Computed values

Ru (0001), bare, reaction Ru(tmm)(CO)3 → C7H5O3Ru* + H* (by C-H scission; Ru(tmm)(CO)3 = tricarbonyl(trimethylenemethane)ruthenium) at a full inhibitor layer of methanethiol (bound by MeSH → CH3S* + ½ H2; 6.3 per nm²), less one molecule per cell,, 1.57 nm² cell by rev-vdW-DF2//r2SCAN+rVV10 (remark: not checked against measurements; other bonds change too; the inhibitors move aside, over an unknown barrier) => reaction energy (from the separated reactants to the adsorbed products) -0.22 eV
the reaction CH3C(CH2)CH3* → CH3C(CH)CH3* + H* on Mo(110) by rev-vdW-DF2 (remark: not checked against measurements) => reaction energy (each species adsorbed separately) -0.40 eV
a-SiO₂ with an OH site density of 4.1 sites/nm², reaction [C2H3O2]* + Mo(cht)(CO)3 → [C2H3O2]Mo(cht)(CO)2* + CO (Mo(cht)(CO)3 = tricarbonyl(cycloheptatriene)molybdenum) at a full inhibitor layer of acetic acid (bound by AcOH + OH* → C2H3O2* + H2O; 3.4 per nm²), 1.45 nm² cell by optB88-vdW//r2SCAN+rVV10 (remark: not checked against measurements; one patch of a glass that a learned potential made; the slab has a lower form) => reaction energy (from the separated reactants to the adsorbed products) 0.22 eV, reaction energy (from the separated reactants to the separated products) 0.58 eV